Simulation summary

When Cs2MnC2O6 (space group R-3m) is calculated with r²SCAN+U, the energy of formation is -1.87 eV/atom.

When CuTl2F8 (space group C2/m) is calculated with r²SCAN+U, the energy of formation is -1.96 eV/atom.

We ran r²SCAN on Ni2ZrY (space group Amm2) and found that its energy of formation is -0.36 eV/atom.

When InFe2Ba3O8 (space group P-3m1) is calculated with r²SCAN+U, the energy of formation is -2.27 eV/atom.

We ran r²SCAN on SrAg3In2 (space group P63/mmc) and found that its energy of formation is -0.25 eV/atom.

When Y2Ni4Ge3Sb (space group P-4m2) is calculated with r²SCAN, the energy of formation is -0.65 eV/atom.

We ran r²SCAN on ZnCo3Y4 (space group Pmm2) and found that its energy of formation is -0.12 eV/atom.

Experiment gives Fe5Si3 (P63/mcm) a formation enthalpy of -0.3171 eV/atom. When Fe5Si3 (space group I4/mcm) is calculated with r²SCAN, the energy of formation is -0.24 eV/atom.

We ran r²SCAN on FeScGe3 (space group Pbcm) and found that its energy of formation is -0.27 eV/atom.

When cubic SiP2O7 (space group Pa-3) is calculated with r²SCAN, the energy of formation is -2.47 eV/atom.

When AgPtScO4 (space group Imma) is calculated with r²SCAN, the energy of formation is -1.63 eV/atom.

When C5H8IN3 (space group P21/c) is calculated with r²SCAN+rVV10, the energy of formation is -0.11 eV/atom.

When Co2BaP2 (space group I4/mmm) is calculated with r²SCAN, the energy of formation is -0.86 eV/atom.

We ran r²SCAN+U+rVV10 on MnPb2NaBr8 (space group P2/m) and found that its energy of formation is -1.07 eV/atom.

We ran r²SCAN on CaY12Ni6 (space group Im-3) and found that its energy of formation is -0.19 eV/atom.

When OsCaRaO6 (space group P312) is calculated with r²SCAN, the energy of formation is -2.03 eV/atom.